## clean Pt(111) surface, surface Pt atom (bonded to 9 Pt, and to C of the adsorbate; 0.1 Å above the adsorbate-free surface's top heavy atom) beside intact adsorbed hexafluoroacetylacetone (enol), at a coverage of 0.94/nm²
PBEsol ΔSCF on r2SCAN+rVV10 geometries results
remark: its lab check passed, but had no case like this
core-level Pt 4f7/2 binding energy (from the Fermi level, calibrated to one measured line): 71.34 eV
core-level Pt 4f7/2 binding-energy shift (relative to the substrate's own line): 0.27 eV